1. free-standing ZrO2 slab (parent phase: polar orthorhombic Pca21, orientation: (100), cation layers: 6), polarization along the c axis, 1×2 cell, bare, 1 Zr replaced by Ce per 51 Å² cell, dopants in the second cation layer: r²SCAN+rVV10 (remark: not checked against measurements) doping energy per Ce atom, fluorite CeO2 source and m-ZrO2 sink 0.521 eV per Ce, change in vacuum-level offset upon doping (face nearer the dopants minus far face) -0.06 eV